Crystal; Symmetry; Method; Result
Ti2V3Ru; R-3m; r2SCAN; "real part of the dielectric function at 633 nm -11; imaginary part of the dielectric function at 633 nm 35"
ScZr3; P63/mmc; r2SCAN; mean atomic volume 24 Å³ per atom
C10H8Br2CdI2N2; P21/c; r2SCAN+rVV10; hole effective mass along the a axis 0.30 m_0
Au3SnP7; P21/m; r2SCAN; me* 0.28 m_0